Formula & Functional & Remark & Adatom hop rate per path along the easy diffusion direction at 100 °C [s⁻¹] & Adatom hop rate per path along the easy diffusion direction at 250 °C [s⁻¹] & Adatom hop rate per path along the easy diffusion direction at 400 °C [s⁻¹] \\
\hline
Cu monomer on a monolayer of Ag strained pseudomorphically to Pt(111) & transition-state theory on r2SCAN+rVV10 with PBEsol's prefactor & not checked against measurements; the slab's magnetism may be an artefact; the added element's arrangement is assumed; only a scale, as the barrier is under 3 kT & 1.7e+11 & 3.5e+11 & 5.1e+11 \\